Ti2Ni2GeSi [Pmn2_1, orthorhombic] by PBE -> DOS within ~0.4 eV of EF 0.504 states/eV per atom